Formula & Symmetry & System & Method & Remark & Result \\
\hline
rhombohedral NiMn & R-3m, no. 166 & (10-10) surface plane, 6.3 Å slab & r2SCAN & doubtful & work function 4.77 eV \\
monoclinic HfSn$_3$S$_8$ & Cm, no. 8 & neutral S vacancy defect (Vac$_{\mathrm{S}}$) (site 1 of 8), 24-atom supercell, referenced to the pure elements & r2SCAN+D3(BJ) & - & formation energy 2.12 eV \\